Simulation summary

Compound & Symmetry & System & Method & Result \\
\hline
KNaBi$_{2}$Hf$_{4}$O$_{12}$ & Pmm2 & - & SevenNet-l3i5 (machine-learned potential) & formation energy from the elements -2.69 eV per atom \\
SnSiO4 & Cmmm & (010) surface, 9.8 Å film & PBEsol+D3(BJ) & electron affinity 5.85 eV \\